Simulation summary

We ran r²SCAN+U on a configurationally random alloy of Mn0.75Ni0.25O (Fm-3m, #225) and found that its net spin moment is 0.00 μB/atom.
We ran r²SCAN+rVV10 with dielectric-dependent hybrid r²SCAN band edges on GaP(111)A with a GaAs(111)B overlayer, coincidence cell 4 (remark: not checked against measurements) and found that its conduction offset (film less substrate) is -0.41 eV.
When Zr3Ti2Sb3 (P63/mcm) is calculated with r²SCAN with spin–orbit coupling, the magnetic anisotropy constant is -0.48 MJ/m³ and the magnetic anisotropy energy is -0.25 meV per magnetic atom.
We ran r2SCAN on V5Al4 (I4/mmm, #139) and found that its energy above hull is 126 meV/atom.
When holes in Y3Rh9Sn3Si2 (P-62m) is calculated with r²SCAN with spin–orbit coupling (remark: The undoped crystal's own electrons and holes change the coefficient by 10 μV/K or more up to 10²¹ per cm³ at 300 K, up to 10²¹ at 600 K and up to 10²¹ at 900 K, and the second set's often at heavier doping and lower temperature too. Those values, of which some even have their sign reversed, hang on the overlap, and on giving electrons and holes the same relaxation time. HSE06 gives these bands no gap), the highest power factor over relaxation time (300 K) is 0.48 ×10¹⁰ W/(m K² s), the highest power factor over relaxation time (600 K) is 1.0 ×10¹⁰ W/(m K² s) and the highest power factor over relaxation time (900 K) is 0.65 ×10¹⁰ W/(m K² s).
When TiBr2 (P-3m1) is calculated with r²SCAN0, the formation energy is -1.7 eV per atom. In the lab, it shows a formation enthalpy of -402 kJ/mol (298.15 K).
We ran r²SCAN with HSE06 band edges on Nb on Zr's site in Zr(PO4)F (C2/c) (in the growth that favours it most) and found that its formation energy with Fermi level at valence band top (charge +1) is -2.95 eV, its formation energy with Fermi level at valence band top (charge 0) is 0.80 eV, its formation energy with Fermi level at valence band top (charge -1) is 5.75 eV, its formation energy with Fermi level at valence band top (charge -2) is 12.03 eV and its formation energy with Fermi level at valence band top (charge -3) is 18.80 eV.
We ran r²SCAN with HSE06 band edges on N_O in CaAl2SiO6 (Cc, #9) (4a site (0.4, 0.09, 0.63), most favorable growth conditions for the defect) and found that its formation energy with Fermi level at valence band top (charge +2) is -0.29 eV.
When YMnCuGe2 (I-4m2) is calculated with r²SCAN with spin–orbit coupling, the orbital moments (spins along c, Mn) is 0.011 μB and the orbital moments (spins along a, Mn) is 0.013 μB.
When skutterudite PrOs4Sb12 is calculated with r2SCAN, the field gradient Vzz (Os) is 13.8 ×10²¹ V/m², the field gradient's asymmetry (Os) is 0.00, the quadrupole coupling size (Os) is 288 MHz and the highest NQR line (Os) is 144 MHz.
When InVCl4 (C2/c, #15) is calculated with r²SCAN with spin–orbit coupling, the magnetic anisotropy constant is 0.0035 MJ/m³ and the magnetic anisotropy energy is 0.0034 meV per magnetic atom.
When ZrNbO4 (I41md, #109) is calculated with r2SCAN, the spin wave stiffness is 710 meV Å² and the exchange stiffness is 3.8 pJ/m.
When FeNiRh4Al2 (P4/mmm) is calculated with r2SCAN, the states at Fermi level is 0.22 per eV per atom and the unenhanced Sommerfeld coefficient is 4.16 mJ/(mol K²).
We ran r2SCAN on TiCo4Zn3 (I4/mmm) and found that its energy above hull is 82 meV/atom.
When AgCuIn2Te2Se2 (C2) is calculated with GW (G₀W₀@HSE06), the computed least direct gap is 1.06 eV, the computed band gap with spin-orbit coupling is 0.95 eV and the computed least direct gap with spin-orbit coupling is 0.95 eV.
We ran r²SCAN with spin–orbit coupling on holes in Mo3Te2S4 (P3m1) (remark: The undoped crystal's own electrons and holes change the coefficient by 10 μV/K or more up to 10²⁰ per cm³ at 300 K, up to 10²¹ at 600 K and up to 10²¹ at 900 K, and the second set's often at heavier doping and lower temperature too. Those values, of which some even have their sign reversed, hang on the overlap, and on giving electrons and holes the same relaxation time. r2SCAN can close a real gap. HSE06 gives these bands no gap) and found that its highest power factor over relaxation time (300 K) is 2.3 ×10¹⁰ W/(m K² s), its highest power factor over relaxation time (600 K) is 3.9 ×10¹⁰ W/(m K² s) and its highest power factor over relaxation time (900 K) is 4.0 ×10¹⁰ W/(m K² s).
When La2Pt6Al (P-3m1, #164) is calculated with r2SCAN, the field gradient Vzz (La) is 2.35 ×10²¹ V/m², the quadrupole coupling size (La) is 11.7 MHz, the highest NQR line (La) is 2.51 MHz, the field gradient Vzz (Pt) is -23.3 ×10²¹ V/m² and the field gradient's asymmetry (Pt) is 0.33.
We ran r2SCAN on Zr3Rh2IrZn3 (P-62m) and found that its field gradient's asymmetry (Zr) is 0.13.
We ran r2SCAN on Ce2H4Se (R-3m) and found that its bulk over shear modulus is 1.50, its longitudinal sound speed is 4.81 km/s, its transverse sound speed is 2.86 km/s, its mean sound speed is 3.17 km/s, its Debye temperature is 385 K and its minimum lattice thermal conductivity is 0.98 W/(m K).
When Cs2Al2O(PO4)2 (P-1, #2) (300 K) is calculated with r2SCAN, the median free path (heat carriers) is 2.8 nm.
We ran r²SCAN+rVV10 on AuSn2As3 (Cc, #9) and found that its field gradient Vzz (Au) is 9.97 ×10²¹ V/m², its field gradient's asymmetry (Au) is 0.77, its quadrupole coupling size (Au) is 132 MHz and its highest NQR line (Au) is 72.2 MHz.
When Pd6Au2Zn (C2/m, #12) is calculated with r2SCAN, the field gradient Vzz (Au) is -1.49 ×10²¹ V/m², the field gradient's asymmetry (Au) is 0.84, the quadrupole coupling size (Au) is 19.7 MHz and the highest NQR line (Au) is 11.0 MHz.
We ran r²SCAN with spin–orbit coupling on NiRh2Pt (P4mm, #99) and found that its orbital moments (spins along c, Pt) is 0.053 μB, its orbital moments (spins along a, Ni) is 0.036 μB and its orbital moments (spins along a, Pt) is 0.061 μB.
When Nb5Ga13 (Cmmm, #65) is calculated with HSE06 with spin–orbit coupling, the undoped Seebeck coefficient (b, 300 K) is 16 μV/K, the undoped Seebeck coefficient (b, 600 K) is 21 μV/K and the undoped Seebeck coefficient (b, 900 K) is 25 μV/K.
When RhIr(BO3)2 (R-3, #148) is calculated with r2SCAN, the field gradient Vzz (Rh) is -0.75 ×10²¹ V/m², the field gradient Vzz (Ir) is -2.53 ×10²¹ V/m², the field gradient's asymmetry (Ir) is 0.00, the quadrupole coupling size (Ir) is 49.9 MHz and the highest NQR line (Ir) is 25.0 MHz.
We ran r2SCAN on neutral Va_Sn in Cu2ZnSnS4 (I-4, #82) (tin-rich environment) (remark: ends as Cu on Sn's site beside a vacancy of Cu) and found that its formation energy is 2.3 eV.
When Sb vacancy in Ga3AlSb4 (P-43m) is calculated with DD-RSH-CAM, the transition level above valence band (+1/-1) is 0.27 eV, the transition level below conduction band (+1/-1) is 0.83 eV, the transition level above valence band (-1/-3) is 0.78 eV and the transition level below conduction band (-1/-3) is 0.31 eV.
We ran r²SCAN with HSE06 band edges on S_O in Ruddlesden–Popper Nd2Ti2O5S2 (2a site at (0, 0, 0)) (remark: further charges may be stable; 4f levels left out) and found that its transition level above valence band (+2/0) is 0.14 eV.
We ran HSE06 on N_O–H_i in rhombohedral LaAlO3 (R-3c, #167) (remark: shallow levels aren't counted) and found that its highest stable charge is 5 e and its lowest stable charge is -2 e.
When MoMnP (P-62m, #189) is calculated with r²SCAN with spin–orbit coupling, the orbital moments (spins along c, Mn) is 0.040 μB and the orbital moments (spins along [120], Mn) is 0.035 μB.
We ran r2SCAN on SrIrSi (P213, #198) and found that its quadrupole coupling size (Ir) is 511 MHz and its highest NQR line (Ir) is 256 MHz.
When SrCa2Al2 (C2/m) is calculated with r2SCAN, the nearest neighbours (Al–Al) is 2.69 Å, the nearest neighbours (Ca–Al) is 3.16 Å and the nearest neighbours (Sr–Al) is 3.55 Å.